DFT results

At the r2SCAN level, germanium replacing carbon (Ge_C) in hexagonal Ta4ZnC2P (space group P-6m2, hexagonal) (1 of 8 replaced) shows an electronic density of states near the Fermi level (within about 0.4 eV) of 0.321 states/eV per atom. According to optB88-vdW, bromine replacing iodine (Br_I) (site 1 of 2) in rhombohedral Y7RuI12 (space group R-3, rhombohedral) (1 of 24 replaced) (remark: doubtful: the smearing may have much effect on the result) has a total spin moment m_s of the cell of 0.004 μ_B and a largest local spin magnetic moment μ_spin of 0.001 μ_B.